clean W(110) vs. a-Si3N4, σ(NH2) = 4.3 nm⁻², σ(NH) = 4.3 nm⁻², initial uptake of HfI4 after the inhibitor acetylacetone (enol) (100 Pa; a layer with a one-molecule gap in each cell wherever it stays), precursor at 10 Pa / transition-state theory on r2SCAN+rVV10 (no better than guessing on published processes) (remark: this method missed its lab check on sticking probabilities; first steps on ideal surfaces, not a film's selectivity; one patch of a glass that a learned potential made; the slab has a lower form; this approach missed its lab check on selectivity; uptake on Si3N4 may be too high; uptake on W(110) may be too high) / log10 of the uptake rate on W(110) over that on Si3N4 (150 °C) 0.0 / log10 of the uptake rate on W(110) over that on Si3N4 (250 °C) 0.0 / log10 of the uptake rate on W(110) over that on Si3N4 (350 °C) 0.0